HISS predicts that a Si dangling bond (backed by two Si and one Ge, a model of the Pb1 centre) near the interface of SiO$_2$ on biaxially strained Si$_{0.75}$Ge$_{0.25}$(001) (in-plane lattice constant of Si) (1.0 Å into the Si0.75Ge0.25 from interface 1, total charge 0, reaction: Si-H + NH3 → Si-NH2 + H2) (remark: one path at one site in one model; the bonds that change differ from those named; an end point may not be fully relaxed; not checked against measurements) has a transition-state energy E$_{TS}$ referenced to the isolated neutral passivated dangling bond and NH$_3$(g) of 2.00 eV and an energy of the reaction end point, taking the isolated charge-neutral passivated site plus NH$_3$(g) as zero of 0.17 eV.